First-principles data

(100) IrPt3 surface (P4/nmm), 8.2 Å thin film | MS-PBEl | E_vac − EF 5.23 eV
Cu2LaSi2Y, thin (11-20)-oriented layer, film thickness ~8 Å, plane indexed on the ordered lattice, Ag replacing the outermost Cu atoms | HSE06 hybrid DFT | E_vac − EF 3.50 eV
(111) In2OTi6 surface (Fm-3m), 9.5 Å thin film | HSE06 hybrid DFT | E_vac − EF 4.55 eV
La2RhAl4Ge2 (I4/mmm), (100) surface, 6.4 Å film | N12 | E_vac − EF 3.39 eV
(001) Rh2Ta surface (Cmcm), 9.7 Å thin film | DFT (PBEsol) | E_vac − EF 4.73 eV
(101) Ag3Cu surface (P4/nmm), 8.4 Å thin film | mTASK | E_vac − EF 3.62 eV
(010) MnP-type tungsten phosphide surface (Pnma), 8.1 Å thin film | DFT (PBEsol) | E_vac − EF 4.61 eV
(100) InSc2Zr surface (I4/mmm), 13.1 Å thin film | vdW-DF-cx | E_vac − EF 3.52 eV